HfCp2Me2 adsorbed on Ru(0001), with a quarter layer of O in hcp hollows (2×2), coverage 0.99 per nm², reacted: split into HfC11H13 (on O) and CH3 (on Ru), 1 Hf-C bond opened
functional: r²SCAN+rVV10
remark: not checked against measurements; other products may be lower
reactive adsorption energy from the gas (negative if exothermic): -2.64 eV

isolated neutral As–Sr atom pair, lowest electronic state found, head-on collision, by centre-of-mass energy
functional: scalar-relativistic r²SCAN
remark: not checked against measurements
distance of closest approach (at 1 eV): 2.068 Å
distance of closest approach (at 3 eV): 1.930 Å
distance of closest approach (at 10 eV): 1.689 Å
distance of closest approach (at 30 eV): 1.416 Å
distance of closest approach (at 100 eV): 1.116 Å
distance of closest approach (at 300 eV): 0.849 Å